{"compound": "Ti₃Ag₂", "space_group": "I4/mmm", "system": "neutral titanium on the silver site, 25-atom cell, Ag-rich", "method": "optB88-vdW", "remark": "doubtful: it includes the strain energy of another functional's geometry", "ΔE_f [eV]": 0.68}
{"compound": "MgAg₁₄Al", "space_group": "Amm2", "system": "neutral vacancy on the silver sublattice (site 2 of 7), 32-atom cell, from the pure elements", "method": "PET-OMAD-S (machine-learned potential)", "ΔE_f [eV]": 0.97}
{"compound": "CuGaBr₄", "space_group": "I-4", "system": "neutral vacancy on the bromine sublattice, 30-atom cell, from the pure elements", "method": "LDA", "remark": "doubtful: it includes the strain energy of another functional's geometry", "ΔE_f [eV]": 2.96}
{"compound": "Tl₂PbHfSe₄", "space_group": "C2/c", "system": "neutral vacancy on the hafnium sublattice, 32-atom cell, from the pure elements", "method": "HSE06", "remark": "doubtful: it includes the strain energy of another functional's geometry", "ΔE_f [eV]": 7.12}
{"compound": "Sn2Ge3SiN8", "space_group": "R3m", "system": "neutral Sn vacancy (6-fold site), 28-atom cell, from the pure elements", "method": "PBEsol", "ΔE_f [eV]": 6.91}
{"compound": "PdCr₂Te₄", "space_group": "I4₁/amd", "system": "neutral vacancy on the chromium sublattice, 28-atom cell, from the pure elements", "method": "r2SCAN", "ΔE_f [eV]": 2.24}
{"compound": "ordered Mg₀.₅Cd₀.₁₂₅Zn₀.₃₇₅O", "space_group": "Pm", "system": "neutral vacancy on the zinc sublattice (site 3 of 3), 32-atom cell, from the pure elements", "method": "r2SCAN", "ΔE_f [eV]": 6.33}
{"compound": "Ta₄V₃", "space_group": "P6/mmm", "system": "neutral vacancy on the tantalum sublattice (14-fold site), 28-atom cell, V-rich", "method": "HSE06", "remark": "doubtful: it includes the strain energy of another functional's geometry", "ΔE_f [eV]": 3.63}
{"compound": "SrLa₂P₂N₆", "space_group": "P-1", "system": "neutral vacancy on the lanthanum sublattice, 33-atom cell, from the pure elements", "method": "HSE06", "remark": "doubtful: it includes the strain energy of another functional's geometry", "ΔE_f [eV]": 7.60}
{"compound": "Li₂BF₅", "space_group": "I4₁/amd", "system": "neutral vacancy on the boron sublattice, 32-atom cell, from the pure elements", "method": "LAK", "remark": "doubtful: it includes the strain energy of another functional's geometry", "ΔE_f [eV]": 14.72}
{"compound": "Be17Zr2", "space_group": "R-3m", "system": "neutral Zr vacancy, 38-atom cell, Be-rich", "method": "PBEsol", "ΔE_f [eV]": 2.71}
{"compound": "La2Au2Al", "space_group": "P4/mbm", "system": "neutral Au vacancy, 30-atom cell, from the pure elements", "method": "PBEsol", "ΔE_f [eV]": 1.65}
{"compound": "La₄BiAsSe₂", "space_group": "P2/m", "system": "neutral native lanthanum interstitial, 32-atom cell, from the pure elements", "method": "r2SCAN", "ΔE_f [eV]": 3.52}
{"compound": "ordered Cd₀.₇₅Zn₀.₂₅S₀.₂₅Te₀.₇₅", "space_group": "Amm2", "system": "neutral vacancy on the zinc sublattice, 32-atom cell, from the pure elements", "method": "SOGGA", "remark": "doubtful: it includes the strain energy of another functional's geometry", "ΔE_f [eV]": 1.60}
{"compound": "Mg5Rh6Sn", "space_group": "C2/m", "system": "neutral Rh vacancy (next to 6 Mg and 2 Sn), 36-atom cell, from the pure elements", "method": "HSE06", "remark": "doubtful: it includes the strain energy of another functional's geometry", "ΔE_f [eV]": 1.57}
{"compound": "RaMn₂O₃", "space_group": "C2/m", "system": "neutral vacancy on the manganese sublattice, 36-atom cell, from the pure elements", "method": "r2SCAN+rVV10", "remark": "doubtful: it includes the strain energy of another functional's geometry", "ΔE_f [eV]": 1.54}
{"compound": "RaThN₂", "space_group": "P6₃/mmc", "system": "neutral argon in an interstitial position, 32-atom cell, from the pure elements", "method": "HSE06", "remark": "doubtful: it includes the strain energy of another functional's geometry", "ΔE_f [eV]": 5.97}
{"compound": "ordered Mg₀.₁₂₅Cd₀.₃₇₅Hg₀.₅Te", "space_group": "Pm", "system": "neutral vacancy on the tellurium sublattice (site 6 of 8), 32-atom cell, from the pure elements", "method": "HSE06", "remark": "doubtful: it includes the strain energy of another functional's geometry", "ΔE_f [eV]": 2.28}
{"compound": "BaYMn4P4", "space_group": "P4/mmm", "system": "neutral Ba-on-Y antisite, 40-atom cell, from the pure elements", "method": "HSE06", "remark": "doubtful: it includes the strain energy of another functional's geometry", "ΔE_f [eV]": 3.84}
{"compound": "Hf2RuSi2", "space_group": "P4/mbm", "system": "neutral Hf vacancy, 30-atom cell, from the pure elements", "method": "MACE-MPA-0 (machine-learned potential)", "ΔE_f [eV]": 3.14}
{"compound": "Pb₃CdSn₂S₆", "space_group": "P-1", "system": "neutral vacancy on the lead sublattice (site 2 of 2), 36-atom cell, from the pure elements", "method": "PBEsol", "ΔE_f [eV]": 1.24}
{"compound": "AlGeTe₃", "system": "neutral vacancy on the tellurium sublattice in a sheet, 40-atom cell, from the pure elements", "method": "LDA", "remark": "doubtful: it includes the strain energy of another functional's geometry", "ΔE_f [eV]": 1.07}
{"compound": "Ba₆GaSb₂", "space_group": "P31m", "system": "neutral hydrogen in an interstitial position, 27-atom cell, from the pure elements", "method": "optPBE-vdW", "remark": "doubtful: it includes the strain energy of another functional's geometry", "ΔE_f [eV]": -0.88}
{"compound": "Mg6In2Ga", "space_group": "P-62m", "system": "neutral C interstitial, 27-atom cell, from the pure elements", "method": "PBEsol", "remark": "doubtful", "ΔE_f [eV]": 2.08}